When Zr3Ru2Zn (space group #123) is calculated with r2SCAN, the nearest-neighbour Zr–Ru distance is 2.82 angstrom and the nearest-neighbour Zr–Zn distance is 2.87 angstrom.

When C14H10FNOS (space group #2) is calculated with r²SCAN+rVV10, the nearest-neighbour C–H distance is 1.08 angstrom, the nearest-neighbour C–N distance is 1.30 angstrom, the nearest-neighbour C–O distance is 1.35 angstrom, the nearest-neighbour C–F distance is 1.36 angstrom, the NN C–C separation is 1.38 angstrom and the nearest-neighbour C–S distance is 1.72 angstrom.

When Ni2AuSn2Sb2 (space group R-3m) is calculated with r2SCAN, the nearest-neighbour Ni–Sb distance is 2.59 angstrom, the nearest-neighbour Ni–Au distance is 2.72 angstrom and the nearest-neighbour Ni–Sn distance is 2.81 angstrom.

We ran r2SCAN on Ta4GaC2As (space group #187) and found that its nearest-neighbour Ta–C distance is 2.19 angstrom, its nearest-neighbour Ta–As distance is 2.64 angstrom and its nearest-neighbour Ta–Ga distance is 2.79 angstrom.

We ran r2SCAN on CuPuF5 (space group #15) and found that its nearest-neighbour Cu–F distance is 1.93 angstrom and its nearest-neighbour Pu–F distance is 2.21 angstrom.

When Hf2Zr6Pd3Ag (space group #123) is calculated with r2SCAN, the nearest-neighbour Hf–Pd distance is 2.85 angstrom, the nearest-neighbour Zr–Pd distance is 2.90 angstrom and the nearest-neighbour Zr–Ag distance is 3.03 angstrom.

We ran r²SCAN+rVV10 on La4CoPdI2 (space group #10) and found that its nearest-neighbour La–Co distance is 2.58 angstrom, its nearest-neighbour La–Pd distance is 2.83 angstrom and its nearest-neighbour La–I distance is 3.43 angstrom.

When CaAc2PtO6 (space group #14) is calculated with r2SCAN, the nearest-neighbour Pt–O distance is 2.03 angstrom, the nearest-neighbour Ca–O distance is 2.25 angstrom and the nearest-neighbour Ac–O distance is 2.52 angstrom.

We ran r²SCAN+rVV10 on Ba3Sn4P6 (space group #11) and found that its nearest-neighbour Sn–P distance is 2.50 angstrom and its nearest-neighbour Ba–P distance is 3.13 angstrom.

When Na3(CO3)Cl (space group #167) is calculated with r2SCAN, the nearest-neighbour C–O distance is 1.29 angstrom, the nearest-neighbour Na–O distance is 2.36 angstrom and the nearest-neighbour Na–Cl distance is 2.76 angstrom.

We ran r²SCAN+U on Li3Ni2Fe2O8 (space group #2) and found that its nearest-neighbour Fe–O distance is 1.85 angstrom, its nearest-neighbour Ni–O distance is 1.90 angstrom and its nearest-neighbour Li–O distance is 2.04 angstrom.

When Mg14FeAlO16 (space group #47) is calculated with r²SCAN+U, the nearest-neighbour Al–O distance is 1.82 angstrom, the nearest-neighbour Mg–O distance is 2.00 angstrom and the nearest-neighbour Fe–O distance is 2.10 angstrom.